ordered Mg0.8Hg0.2S [R3m] by BLYP => volume 25.1 Å³/atom
TiBaAs2 [P63/mmc], +3.6% biaxial strain in the (0001) plane by SevenNet-0 (machine-learned potential) => volume 26.7 Å³/atom
Sc4S7O [Cm] by PBEsol => electron effective mass 0.52 m_e
Y3ZnCu2 [P4/mmm] by PBEsol => formation energy -0.27 eV/atom
CsLiMgS2 [C2/m] by r2SCAN => volume 25.2 Å³/atom
GeSiN2O [Cm] by r2SCAN => formation energy -1.20 eV/atom
ordered Cs1.5Rb0.5Te [P-4m2], +0.75% biaxial strain in the (001) plane by PBEsol (remark: without LO-TO splitting) => highest zone-center phonon 79 cm-1
ordered Cs0.5Rb0.5Se [Pmc21] by optB88-vdW => volume 35.7 Å³/atom
HfSeTe [P-3m1] by GW (G0W0@PBE) => computed band gap 0.00 eV
Al4Ni [R-3m] by PET-OMat-S (machine-learned potential) => formation energy -0.18 eV/atom
PtAl7 [P2/m] by MACE-MPA-0 (machine-learned potential) => lowest optical phonon at the zone centre (negative if imaginary) 53.01 cm⁻¹
V4Nb2N3 [C2] by HSE06 => longitudinal speed of sound in a polycrystal 8.216 km/s, transverse speed of sound in a polycrystal 4.437 km/s, elastic Debye temperature 659.3 K